First-principles data

G0W0 from r²SCAN gives BaBON (space group #161) a computed G0W0 band gap of 4.81 eV.